Simulation summary

We ran optB86b-vdW on r2SCAN geometries on the Co_{W} defect in WC (space group No. 187) (rich limits set by the pure elements or spontaneous vacancies, ignoring other compounds) (remark: not checked against measurements) and found that its solution energy of Co under W-rich conditions, relative to bulk Co is 2.69 eV and its solution energy of Co under C-rich conditions, relative to bulk Co is 2.20 eV.
When the Ta_{i} defect in zincblende BP (space group No. 216) is calculated with G0W0@r2SCAN + r2SCAN relaxation energies (remark: a lower state may be missing; spin-orbit coupling matters here, and is left out; less sure for a partly filled d or f shell; not converged with the cell's size; not checked against measurements), the transition level ε(+/0) measured from the VBM is 1.20 eV and the transition level ε(0/-) measured from the VBM is 1.73 eV.
We ran r2SCAN+rVV10 on anatase TiO2 with 2 Dy for Ti and 1 O vacancy in 12 formula units (lowest arrangement found, stress-free, space group P1) (remark: not checked against measurements; the anatase cell is partly reconstructed) and found that its shortest lattice parameter is 3.591 Å, its intermediate unit-cell length is 3.620 Å, its length of the longest unit-cell vector is 10.755 Å, its unit-cell volume per formula unit (V/Z) is 33.98 Å3 and its maximum atomic displacement from ideal positions is 1.31 Å.
When the (Al_{Hf} + N_{O}) complex in monoclinic HfO2 (charge +1, spin 1/2, on the O site with 3 Hf at a mean 2.08 Å, about C1 symmetry) is calculated with DD-PBE0 on HSE06 geometries (remark: this charge is never the stable one), the spin population summed over all Al atoms is 0.00 electrons, the spin population summed over all Hf atoms is 0.00 electrons, the spin population summed over all N atoms is 0.75 electrons and the spin population summed over all O atoms is 0.25 electrons.
When Al(C2H5)3* on Al/Ir-terminated IrAl(110) is calculated with detailed balance with unit sticking on rev-vdW-DF2 (remark: this method missed its lab check on binding energies; a bond is so stretched that an adsorbate may be little more than its pieces; some starts fell apart, so it may be short-lived), the log10 of the rate constant for desorption in s⁻¹ at 200 °C is -2.4, the log10 of the rate constant for desorption in s⁻¹ at 300 °C is 1.3 and the log10 of the rate constant for desorption in s⁻¹ at 400 °C is 3.8.
We ran HSE06 on r2SCAN+rVV10 geometries on a free-standing (0001) film of 3 cation layers cut from wurtzite (P63mc) ZnO (2×2 cell, with 1 × (O²⁻ added on the positive face and O²⁻ taken off on the negative face) per 36 Å² cell) (remark: this method missed its lab check; the k-mesh can miss a band edge) and found that its ionisation energy from the bulk band edge (polarisation's positive face) is 7.54 eV and its ionization energy from the bulk VBM at the negative polar surface is 7.64 eV.
We ran HSE06 + Boltzmann transport with a constant relaxation time on YCoGa5 (space group No. 123) (r2SCAN structure) (remark: the same calculation in r2SCAN missed its lab check on Hall coefficients for a constant mean free path; the mean Hall coefficient's sign depends on the scattering that is assumed) and found that its normal Hall coefficient at 295 K (low field along a, negative for n-type conduction) is 0.290 ×10⁻¹⁰ m³/C, its low-field ordinary Hall coefficient R_H at 295 K for B ∥ c is -2.62 ×10⁻¹⁰ m³/C and its ordinary R_H at 295 K (low-field limit, directional average, negative if electron-like) is -0.679 ×10⁻¹⁰ m³/C.
When the HfCl3(CO) + Cl⁻ channel of DEA to gaseous HfCl4(CO) is calculated with r2SCAN-D4//ωB97X-D3(BJ) (remark: not checked against measurements), the thermochemical threshold at 0 K is 0.90 eV.
When the gas-phase ion-pair dissociation e⁻ + AlFBr → AlF⁺ + Br⁻ + e⁻ is calculated with B2GP-PLYP-D3(BJ)//ωB97X-D3(BJ) (remark: not checked against measurements), the thermochemical threshold at 0 K is 8.57 eV.
We ran rev-vdW-DF2//r2SCAN+rVV10 on SiMe2(NMe2)2 adsorbed on hydroxylated monoclinic ZrO2(-111), with 4.5 bridging OH per nm² (coverage 0.75 per nm², intact) (remark: not checked against measurements; a bond of the surface opens) and found that its E_ads (negative for stable adsorption) is -1.08 eV.
When the reaction CH2CHCH* → CHCHCH* + H* on Cu(111) is calculated with r2SCAN+rVV10//rev-vdW-DF2 (remark: the same calculation in rev-vdW-DF2 missed its lab check), the forward activation barrier from the adsorbed reactant is 1.02 eV.
We ran GGA-PBEsol on a vacancy of Au in Au (space group Fm-3m) (in the lowest form on its migration path) (remark: this method missed its lab check) and found that its diagonal component of the isotropic elastic dipole tensor, P_11 = P_22 = P_33 (positive for lattice expansion) is -7.2 eV.
We ran LAK on r2SCAN geometries on a Ga atom (neighbours O at 1.85, 1.87 and 1.90 Å; nearest metal Zn at 2.98 Å; 1.88 Å from the defect) with the most spin in its sphere at an O vacancy (charge +1; the missing O was bonded to 3 Ga; nearest metals Ga at 1.9 Å, Ga at 2.3 Å, Zn at 2.8 Å, Ga at 3.0 Å and Zn at 3.4 Å) in gallium zinc oxide (amorphous, 1 Ga per 1 Zn) (remark: not checked against measurements; a learned potential made the glass; the isotropic part lacks core polarization; this form is never the stable one in HSE06) and found that its ⁶⁹Ga isotropic hyperfine coupling constant is 2885 MHz, its principal hyperfine parameter A_ii(⁶⁹Ga), smallest by absolute value is 2808 MHz, its principal ⁶⁹Ga hyperfine coupling constant of intermediate magnitude is 2809 MHz and its ⁶⁹Ga hyperfine coupling A_zz (largest-magnitude principal value) is 3039 MHz.
We ran r2SCAN-D4//ωB97X-D3(BJ) on the gas-phase dissociation InMe(tBu) → In(tBu) + CH3 (remark: not checked against measurements) and found that its energy required to break the bond at T = 0 K is 1.18 eV.
When the (N_{Si} + O_{i}) complex in c-Si (charge +1, Cs symmetry, local vibrational mode: the highest of 3, an asymmetric Si-O-Si stretch) is calculated with HSE06 at r2SCAN's lattice, the ω_harm (64-site cell, 1 k-point) is 1112 cm⁻¹.
We ran DD-PBE0 on HSE06 geometries on the Si_{N} defect in w-AlN (charge +2, spin 3/2, about C3v symmetry, nucleus: N with 4 Al at 1.86 to 1.91 Å, 2.94 Å from the atom with the most spin, mean of 3 alike) and found that its ¹⁴N isotropic hyperfine coupling constant is 5.79 MHz, its ¹⁴N dipolar HFCC A_dip (A∥ = A_iso + 2A_dip) is 1.85 MHz, its e²Qq/h (¹⁴N) is -0.29 MHz and its spin-up minus spin-down electron count in the atom's Voronoi cell is 0.105 electrons.
When an O atom (neighbours Ga at 1.81 Å (which has 4 O), Ga at 1.82 Å (4 O), Zn at 2.00 Å (4 O); 2.37 Å from the defect) at an O vacancy (charge +2; the missing O was bonded to 1 In, 1 Ga and 1 Zn; nearest metals Zn at 2.0 Å, In at 2.3 Å, Ga at 2.5 Å, Zn at 3.1 Å and In at 3.3 Å) in a-InGaZnO4 cooled at a rate of 270 × 10¹² K/s is calculated with HSE06 ΔSCF on r2SCAN geometries (remark: not checked against measurements; a learned potential made the glass; without the cell's charged background, about 0.2 eV higher per unit of positive charge), the O 1s core-level binding energy shift relative to the O average in the defect-free film is 1.05 eV.
We ran DD-RSH-CAM on the Pt_{i} defect in zincblende InAs (remark: a lower state may be missing; spin-orbit coupling matters here, and is left out; less sure for a partly filled d or f shell; this method missed its lab check) and found that its transition level ε(+/0) measured from the VBM is 0.26 eV and its transition level ε(+/0) measured down from the CBM is 0.27 eV.
We ran r2SCAN + transition-state theory with r2SCAN vibrations on the La adatom on La-terminated C15 Al2La(331) (ideal cut, lowest-energy termination) (remark: this method missed its lab check on pure metals' adatoms; its lowest form is La on Al's site plus Al adatom; a lower path may exist; uses lower magnetic states in which it wasn't relaxed; this ideal face wouldn't be stable in equilibrium) and found that its log10 of the single-defect diffusivity transverse to [-110] in cm² s⁻¹ at 300 °C is -15.8, its log10 of the surface diffusion coefficient for mass transport times layer thickness, δD_s in cm³/s, at 100 °C across [-110] for the stoichiometric crystal is -35.2, its log10 of the surface diffusion coefficient for mass transport times layer thickness, δD_s in cm³/s, at 300 °C across [-110] for the stoichiometric crystal is -26.1 and its log10 of the surface diffusion coefficient for mass transport times layer thickness, δD_s in cm³/s, at 400 °C across [-110] for the stoichiometric crystal is -23.5.
When substitutional N at the O site in a-InGaZnO with In:Ga:Zn = 4:1:1 (at an O site originally bonded to Ga at 1.98 Å, In at 2.11 Å, In at 2.23 Å, In at 2.43 Å) is calculated with HISS (remark: a learned potential made the glass; not checked against measurements, and a related check on crystals missed; a single hole may be bound too weakly; one site in one model), the effective electron–electron correlation energy U is 0.18 eV.
We ran ωB97X-D3(BJ) on gaseous Sn(CH2Ph)Cl3⁻ (doublet, anion of: (benzyl)trichlorotin) and found that its ZPE correction is 3.312 eV.
When an In atom (bonded to 6 O at 2.09 to 2.44 Å) in non-crystalline In–Ga–Zn oxide with [In]:[Ga]:[Zn] = 2:2:1 (defect-free, quenched sample 7) is calculated with LAK on r2SCAN geometries (remark: such values missed their lab check, which had only other elements; a learned potential made the glass), the indium-115 quadrupolar coupling C_Q is -238 MHz.
We ran PBE0-D3(BJ)//ωB97X-D3(BJ) on gaseous BCl3(NMe3) (name: trichloro(trimethylamine)boron) (remark: not checked against measurements; the ion is at best metastable; a dipole-bound anion wouldn't show in this basis) and found that its EA (adiabatic, anion made up of loosely associated fragments) is -0.49 eV.
We ran ωB97M-V//r2SCAN+rVV10 with a CCSD(T) cluster correction on the etch step (*O)3SiF + HF(g) → (*O)2SiF2 + *OH (HF breaking the Si-O back bond, with a neighbouring group of the surface as the proton's relay) on amorphous SiO2 surface bearing 4.1 OH per square nanometre (at a site where one Si atom starts bonded to F at 1.59, O at 1.60, O at 1.63, O at 1.63 Å, 1.45 nm² cell) (remark: r2SCAN+rVV10 missed its lab check on barriers; one patch of a glass that a learned potential made; one site of one small amorphous model; the reference surface relaxed to a lower form; the surface is metastable, as it has a lower form) and found that its reaction barrier with respect to the adsorbed reactant is 1.79 eV, its saddle-point energy relative to the separated reactants is 1.19 eV and its reverse barrier is 2.63 eV.
We ran r2SCAN+rVV10//rev-vdW-DF2 on the CH3C(CH)CC(CH2)CH3 + O → CH3C(CH)CC(CH)CH3 + OH reaction with all species adsorbed on Ru(10-11) (remark: the same calculation in rev-vdW-DF2 missed its lab check) and found that its E_act vs. separately adsorbed reactants is 1.62 eV.
When the elementary step cyclo[C(CH)CHCHCHCH]* → cyclo[C(C)CHCHCHCH]* + H* on the Rh(211) surface is calculated with optB88-vdW//rev-vdW-DF2 (remark: not checked against measurements), the reaction energy at infinite separation of the adsorbed species is -0.39 eV.
When the gas-phase ion-pair formation e⁻ + MoCpCl(CO) → MoCpCl⁻ + CO⁺ + e⁻ is calculated with PBE0-D3(BJ)//ωB97X-D3(BJ) (remark: not checked against measurements), the thermochemical threshold at 0 K is 14.80 eV.
We ran HSE on Al on Ti's site in anatase TiO2 (space group I41/amd) (in its lowest form at each charge) (remark: not checked against measurements) and found that its lowest principal value of the force dipole tensor at defect charge q = -1, Fermi level at the top of the valence band (positive when it dilates the crystal) is -5.3 eV, its elastic dipole P_mid (intermediate eigenvalue, positive for outward expansion of the crystal), charge -1, E_F = VBM is -3.0 eV and its P_1 in the -1 charge state for E_F = E_v (elastic dipole principal values ordered P_1 ≥ P_2 ≥ P_3, positive for dilatation of the crystal) is -3.0 eV.
When 4H-SiC(0001), with one H on each top Si atom, after adsorbing 8.1 H per nm² (0.98 nm² cell) is calculated with HSE06//r2SCAN+rVV10 (remark: a rebuilt layer, which a real surface needn't reach; on the hexagonally stacked one of this polytype's two terraces; r2SCAN+rVV10 missed its lab check on level shifts), the E_HOMO of the slab's top half (vs. vacuum level) is -6.41 eV and the conduction band edge of the slab's upper half on the absolute (vacuum) scale is -2.71 eV.
We ran GGA-PBEsol on randomly placed Al vacancies in CuAl2 (space group I4/mcm) (11.9 per 100 lattice sites, or 18% of the Al sites) (remark: the lattice partly rebuilt itself on relaxing; a cell changed shape, which a film might not allow) and found that its ρ_calc is 4.64 g/cm³ and its relative volume difference from the pristine crystal with the same number of sites (uncertain by 0.5 percentage points or more) is -11.2 %.
We ran ωB97M-V//ωB97X-D3(BJ) on the gas-phase dissociation WF5(NEt2)⁻ → WF5⁻ + NEt2 (remark: not checked against measurements) and found that its E_diss at 0 K is 3.30 eV.
When gaseous Ir(Me-amd)2 (name: bis(N,N'-dimethylacetamidinato)iridium) is calculated with PBE0-D3(BJ)//ωB97X-D3(BJ) (remark: not checked against measurements; more diffuse functions might bind the anion more), the adiabatic EA is 0.05 eV and the anion vertical detachment energy is 0.16 eV.